First-principles data

| Compound | Space group | Case | Functional | Remark | Result |
|---|---|---|---|---|---|
| pristine Si(001)(2×1) | - | band of the rock of SiH2 bonded to C and Si (mixed with the motion of the slab's own bonds; one mode per cell) at the reacting site after the step SiH3CH3(g) → SiH2CH3* + H* (at the two atoms of one dimer (bare Si and bare Si)), cell area 2.4 nm² | DFT (PBEsol) | not checked against measurements; the product may have lower forms; rough, from few k-points | infrared intensity (per cell, summed over both in-plane directions) 5.5 km/mol |
| the reaction OH* → H* + O* on Si-terminated CoSi2(111) | - | - | rev-vdW-DF2 | not checked against measurements | reaction energy (each species adsorbed separately) 0.22 eV |
| Y-substituted wurtzite Al0.83Sc0.17N (12.5% cation-site substitution) | - | cell and ions relaxed to zero stress, single Al34Sc8Y6N48 SQS cell | HSE06 hybrid DFT | - | longitudinal sound speed along c at open circuit 8.66 km/s |
| Ru(0001), with a quarter layer of O in hcp hollows (2×2) | - | C atom (bonded to 2 F and C, and to O of the surface) of intact adsorbed hexafluorobutadiene, coverage 0.99 per nm² | RPBE ΔSCF on r2SCAN+rVV10 geometries | its lab check passed, but had no case like this; at best metastable, as a reacted form is lower; a bond of the surface opens | core-level C 1s binding energy (from the Fermi level, calibrated to one measured line) 289.74 eV |
| N_O in amorphous In-Ga oxide (In:Ga = 1:2) | - | at the oxygen site whose three bonds to gallium measured 1.86, 1.87 and 2.06 Å before defect formation | HSE06 (relaxed in HSE06) | a learned potential made the glass; not checked against measurements, and a related check on crystals missed; the RPA puts such levels lower in energy; one site in one model | transition level below conduction band (+1/-1) 1.13 eV |
| MeSO3H adsorbed on amorphous SiO2 with 4.1 F per nm² | - | coverage 0.69 per nm², intact | ωB97M-V//r2SCAN+rVV10 | not checked against measurements; one small patch, and a learned potential made the glass; the surface is metastable, as it has a lower form | adsorption energy (negative if bound) -0.70 eV |
| an O vacancy in amorphous In-Ga oxide (In:Ga = 3:1) | - | mean over sites, Fermi level at the conduction band minimum, against ½O2 | HSE06 (relaxed in HSE06) | a learned potential made the glass; not checked against measurements | formation energy (charge +2) 2.63 eV |
| the reaction cyclo[C(CH2CH3)CH2CH2CHCH]* → EtCpH* + H* on Rh(111) | - | EtCpH: 1-ethylcyclopentadiene | RPBE//rev-vdW-DF2 | - | activation barrier from the adsorbed reactant 0.43 eV |
| MgO | Fm-3m | Ag on Mg's site, charge -1, no free-carrier scattering, 1e20 defects/cm³ | r2SCAN + T-matrix and Boltzmann transport | this method missed its lab check on dopants that give free carriers; the defect's scattering is probably a little low | mean phonon-defect scattering rate from the force-constant change alone (2 THz) 0.28 ns⁻¹; mean phonon-defect scattering rate from the force-constant change alone (3 THz) 1.5 ns⁻¹; mean phonon-defect scattering rate from the force-constant change alone (4 THz) 5.5 ns⁻¹; mean phonon-defect scattering rate from the force-constant change alone (6 THz) 110 ns⁻¹; mean phonon-defect scattering rate from the force-constant change alone (8 THz) 110 ns⁻¹; mean phonon-defect scattering rate from the force-constant change alone (12 THz) 170 ns⁻¹ |
| antiparallel bilayer of CdI2-type PbCl2 on InSe in AbbA BaC stacking | - | anion positions in capital letters, lowest plane first, strained to remove the lattice mismatch | rev-vdW-DF2 | not checked against measurements; sensitive to the choice of valence shells | interlayer spacing between the facing atomic planes 2.978 Å |
| 4H-silicon carbide | P63mc | Nb substituting for C (NbC), 4H polytype, C k site, charge state +2, 1 unpaired electron, Nb relaxed off-site, free-carrier scattering neglected, defect concentration 1×10²⁰ cm⁻³ | HSE06 (partly with r2SCAN force constants) + T-matrix and Boltzmann transport | the same calculation in r2SCAN missed its lab check on dopants that give free carriers; leaves out scattering by the defect's spin or reorientation; from a small supercell, whose images affect the defect strongly | mean phonon-defect scattering rate from the mass change alone (2 THz) 0.72 ns⁻¹; mean phonon-defect scattering rate from the mass change alone (3 THz) 5.1 ns⁻¹; mean phonon-defect scattering rate from the mass change alone (4 THz) 28 ns⁻¹; mean phonon-defect scattering rate from the mass change alone (6 THz) 350 ns⁻¹; mean phonon-defect scattering rate from the mass change alone (8 THz) 95 ns⁻¹; mean phonon-defect scattering rate from the mass change alone (12 THz) 70 ns⁻¹ |
| SiHI surface species on an MoSi2(112) slab (tetragonal, Si-terminated) | - | - | rev-vdW-DF2 | - | net Bader charge on the adsorbate 0.00 e; work function change on adsorption (one adsorbate per 1.24 nm²) 0.18 eV; highest harmonic wavenumber of the adsorbate 2110 cm-1 |
| Ti_Pt defect 4.0 Å beneath the Si-terminated (011) surface of PtSi | - | cell edges b₀ < a₀ < c₀ | rev-vdW-DF2 | - | height of Ti above the clean surface's top atoms -3.74 Å; displacement of Ti from the lattice site 0.30 Å; distance from Ti to the nearest Si 2.49 Å; distance from Ti to the nearest Pt 2.77 Å; Bader charge of Ti 1.20 e; largest displacement of a host atom 0.18 Å |
| amorphous InGaZnO4 of low density (5.53 g/cm³) | - | O atom (bonded to 1 In, 2 Ga and 1 Zn; to 1 In and 2 Ga without the defect; 3.09 Å from the defect) at interstitial H (charge -1; as a hydroxyl; nearest metals Ga at 2.4 Å, In at 2.8 Å, In at 2.8 Å, Ga at 2.9 Å and Zn at 2.9 Å) | r2SCAN meta-GGA | not checked against measurements; a learned potential made the glass; it may ionize in a larger cell; metals trap two of the electrons, and in HSE06 such forms are almost never as stable as charge +1; includes a lasting rearrangement of the glass; without the cell's charged background, about 0.2 eV higher per unit of positive charge; with the core hole its sign may differ | initial-state O 1s binding-energy shift (relative to its element's mean in the defect-free film) 0.52 eV; initial-state O 1s binding-energy shift (relative to the same atom without the defect) -0.32 eV |
| the reaction cyclo[C(CH2CH3)CH2CH2CHCH]* → EtCpH* + H* on Ni/Si-terminated NiSi(111) | - | EtCpH: 1-ethylcyclopentadiene | r2SCAN+rVV10//rev-vdW-DF2 | not checked against measurements | reaction energy (each species adsorbed separately) 0.20 eV |
| gallium arsenide | P63mc | inversion domain boundary of Holt's type on (10-10) | LDA on r2SCAN geometries | not checked against measurements | fault energy 402 mJ/m² |
| the reaction H2* + Cl* → HCl* + H* on Al-terminated θ-CuAl2(001) | - | - | r2SCAN+rVV10//rev-vdW-DF2 | not checked against measurements | reaction energy (each species adsorbed separately) 1.39 eV |
| Al2O3(0001) (α phase, clean surface) | - | ordered monolayer of the thiol C2H6S (R-SH → RS* + H*, R = ethyl, H* on a surface anion), 2-molecule cell, 3.41 molecules/nm² | BEEF-vdW on rev-vdW-DF2 geometries | not checked against measurements | reaction energy per molecule (from the uncoated surface and the gas, negative if favourable) -1.36 eV |
| aqueous half-reaction [MoOF3(HF)(H2O)] + e⁻ ⇌ [MoF4(OH)(H2O)]⁻ | - | - | LC-ωPBE-D3(BJ)/SMD//B3LYP-D4 with no outer waters and a literature proton hydration energy | the same calculation in ωB97M-V/SMD missed its lab check; the method's mean absolute error on like measurements is 0.44 V | standard reduction potential vs SHE 0.37 V |
| gaseous Nb(NMe2)⁺ | - | quartet, cation of: (dimethylamido)niobium | ωB97M-V//ωB97X-D3(BJ) | the doublet is spin-contaminated, so the true gap may differ much | electronic energy of the doublet relative to the quartet 0.55 eV |
| gas-phase reaction Li(C5Me5) → Li + C5Me5 | - | - | CCSD(T)//PBE0-D3(BJ) | not checked against measurements | bond dissociation enthalpy at 298 K 311.2 kJ/mol |
| non-crystalline In–Ga–Zn oxide with [In]:[Ga]:[Zn] = 5:1:3 | - | In atom (neighbours O at 2.00, 2.15, 2.19, 2.20 and 2.26 Å; nearest metal Zn at 2.92 Å; 2.2 Å from the defect) at an O vacancy (charge +1; the missing O was bonded to 3 In and 1 Zn; nearest metals Zn at 1.8 Å, In at 2.2 Å, In at 2.3 Å, In at 2.5 Å and In at 3.6 Å) | LAK on r2SCAN geometries | a learned potential made the glass; it may ionize in a larger cell; this form is never the stable one in HSE06 | net s spin on the atom (in its PAW sphere) 0.018 electrons; net p spin on the atom (in its PAW sphere) 0.026 electrons; net d spin on the atom (in its PAW sphere) 0.012 electrons |
| SiH2I2 adsorbed on a free monolayer of MoS2, with one top S in 16 missing | - | coverage 0.72 per nm², intact | r2SCAN+rVV10 | not checked against measurements | adsorption energy (negative if bound) -0.51 eV |
| cubic In2O3 (Ia-3) doped with 1.9×10²¹ cm⁻³ H (4.17% of the O sites) | - | without spin-orbit coupling, periodic arrangement of neutral dopant atoms, undoped bulk r2SCAN cell dimensions | HSE06 on r2SCAN geometries | not checked against measurements | Fermi level above the conduction band edge (undoped host with as many electrons in rigid bands) 1.708 eV; density of states at the Fermi level (undoped host with as many electrons in rigid bands) 2.3e+21 per eV per cm³ |
| MnP-type rhodium silicide | - | - | HSE06 hybrid DFT | not checked against measurements | product ρλ of resistivity and mean free path (constant mean free path, along a) 131 ×10⁻¹⁶ Ω m²; product ρλ of resistivity and mean free path (constant mean free path, along b) 19.8 ×10⁻¹⁶ Ω m²; product ρλ of resistivity and mean free path (constant mean free path, along c) 31.0 ×10⁻¹⁶ Ω m²; product ρλ of resistivity and mean free path (constant mean free path, averaged over directions) 33.2 ×10⁻¹⁶ Ω m² |
| pair of neutral Fe and Lu atoms in vacuum | - | Φ = V/V_C, with V_C the bare-nucleus Coulomb repulsion, lowest electronic state found | scalar-relativistic r2SCAN | not checked against measurements | screening function (0.7 Å apart) 0.0171; screening function (0.8 Å apart) 0.0108; screening function (0.9 Å apart) 0.00683; screening function (1 Å apart) 0.00438; screening function (1.1 Å apart) 0.00281; screening function (1.2 Å apart) 0.00176 |
| the gas-phase reaction SiMe3(NHSiMe3) + HF → SiMe2F(NHSiMe3) + CH4 | - | - | r2SCAN-D4//PBE0-D3(BJ) | - | reaction enthalpy at 298 K -166.8 kJ/mol |
| gas-phase dissociation GaMe3(NH3) → GaMe2(NH3) + CH3 | - | - | r2SCAN-D4//ωB97X-D3(BJ) | not checked against measurements | bond dissociation energy at 0 K 3.07 eV |
| amorphous indium zinc oxide with an atomic In:Zn ratio of 1:3 | - | Zn atom (bonded to 4 O; 3.57 Å from the defect) at interstitial H (charge -1; as H on metal; nearest metals Zn at 1.7 Å, Zn at 1.7 Å, Zn at 2.6 Å, In at 3.0 Å and Zn at 3.1 Å) | HSE06 on r2SCAN geometries | such values missed their lab check; a learned potential made the glass; usually not the lowest form at this charge; includes a lasting rearrangement of the glass; the sign means little, as η is near 1 | quadrupole coupling C_Q of ⁶⁷Zn 13.8 MHz |
| La-Nb co-doped Pbcn HfO2 (3.12 cat.% La, 3.12 cat.% Nb) | - | cell and ions relaxed to zero stress, single Hf30LaNbO64 SQS cell | HSE06 on r2SCAN+rVV10 geometries | not checked against measurements | highest filled level relative to the polar Pca21 phase's (aligned at the anions) -0.30 eV; lowest empty level relative to the polar Pca21 phase's (aligned at the anions) 0.23 eV |
| gas-phase dissociative electron attachment e⁻ + AsH(OMe) → As(OMe) + H⁻ | - | - | PBE0-D3(BJ)//ωB97X-D3(BJ) | not checked against measurements | thermochemical threshold energy at 0 K 2.20 eV |
| CaIr2B2 | Fddd | relaxed using the r2SCAN functional, a the shortest axis and c the longest | DFT (PBEsol) | - | mean Fermi velocity 4.88 ×10⁵ m/s |